DFT results

[r2SCAN+rVV10] orthorhombic PbS2Y4 (023) (space group Cmcm): surface energy = 1.10 J/m2